DFT (r2SCAN) run on PtF2 (P21/c) finished: ρ = 8.86 g cm⁻³, E_compound − E_competing phases = 338 meV/atom, atomization energy per atom = 3.34 eV/atom
r2SCAN+rVV10 run on monoclinic ScHf(CN3)(CN2) (P21/m) finished: ρ = 5.47 g cm⁻³, E_compound − E_competing phases = 103 meV/atom, atomization energy per atom = 6.55 eV/atom
r2SCAN+U run on monoclinic YCoMnF7 (Cc) finished: ρ = 4.44 g cm⁻³, E_compound − E_competing phases = 39 meV/atom
DFT (r2SCAN) run on trigonal CaY2Ag2O5 (P3m1) finished: ρ = 5.30 g cm⁻³, E_compound − E_competing phases = 33 meV/atom, atomization energy per atom = 5.62 eV/atom
r2SCAN+U run on orthorhombic CuIn2O4 (Imma) finished: ρ = 6.68 g cm⁻³, E_compound − E_competing phases = 93 meV/atom
DFT (r2SCAN) run on hexagonal CoSn (P6/mmm) finished: ρ = 8.62 g cm⁻³, E_compound − E_competing phases = 52 meV/atom, atomization energy per atom = 3.94 eV/atom, density of states at the Fermi level = 0.51 per eV per atom
DFT (r2SCAN) run on tetragonal Cu2ZnI4 (I-42m) finished: ρ = 5.29 g cm⁻³, E_compound − E_competing phases = 13 meV/atom, atomization energy per atom = 2.45 eV/atom
DFT (r2SCAN) run on orthorhombic Mn5GaN2 (Cmcm) finished: ρ = 6.53 g cm⁻³, E_compound − E_competing phases = 18 meV/atom, atomization energy per atom = 4.00 eV/atom, density of states at the Fermi level = 0.32 per eV per atom
DFT (r2SCAN) run on rhombohedral Li4O3 (R3m) finished: ρ = 2.22 g cm⁻³, E_compound − E_competing phases = 20 meV/atom, atomization energy per atom = 3.82 eV/atom, density of states at the Fermi level = 0.11 per eV per atom
DFT (r2SCAN) run on cubic RbAu (Pm-3m) finished: ρ = 6.83 g cm⁻³, E_compound − E_competing phases = 21 meV/atom, atomization energy per atom = 2.38 eV/atom [lab value: density 6.78 g/cm³ (CsCl type)]
DFT (r2SCAN) run on cubic TeO3 (Fd-3m) finished: ρ = 4.66 g cm⁻³, E_compound − E_competing phases = 27 meV/atom, atomization energy per atom = 3.61 eV/atom [lab value: TeO3 (α): density 5.07 g/cm³]
r2SCAN+U run on V5SiO12 (P2/m) finished: ρ = 4.63 g cm⁻³, E_compound − E_competing phases = 56 meV/atom
r2SCAN+U run on perovskite CaMoO3 finished: ρ = 5.10 g cm⁻³, E_compound − E_competing phases = 6 meV/atom [lab value: density 5.171 g/cm³ (perovskite type, X-ray cell volume)]
DFT (r2SCAN) run on rhombohedral LiCa3IrO6 (R-3c) finished: ρ = 5.24 g cm⁻³, E_compound − E_competing phases = -7 meV/atom, atomization energy per atom = 5.31 eV/atom
r2SCAN+U run on NaBaTi5OsO14 (R3m) finished: ρ = 5.44 g cm⁻³, E_compound − E_competing phases = 84 meV/atom
DFT (r2SCAN) run on CaVC (C2/m) finished: ρ = 3.46 g cm⁻³, E_compound − E_competing phases = 311 meV/atom, atomization energy per atom = 4.91 eV/atom, density of states at the Fermi level = 0.30 per eV per atom